Computed values

Cu3NiO6 in #65, Cl on the O site (Cl_O) (4-fold site), 1 in 18; HSE06; density of states within about 0.4 eV of the Fermi level: 0.067 states/eV per atom; spin polarisation near the Fermi level: -99.05 %; net spin moment of the cell: 10 μB; largest spin moment on one atom: 1.055 μB
AlC2Cr4In in #187, (11-20) facet, 5.7 Å film; GGA-PBEsol; work function: 4.18 eV